Benchmark for NaLaTiO4 (P4/nmm)

Lattice constant c. Experiment gives 12.95 Å (tetragonal, X-ray diffraction). Calculations give 13.1 Å with HSE06 and 13.12 Å with r²SCAN.

Lattice constant a. Experiment gives 3.76 Å (tetragonal, X-ray diffraction) and 3.8 Å. Calculations give 3.749 Å with HSE06 and 3.756 Å with r²SCAN.